DFT results

crystal, space group, method, E_f [eV/atom]
Sr2ZnTaO6, C2/m, DFT-r2SCAN, -2.7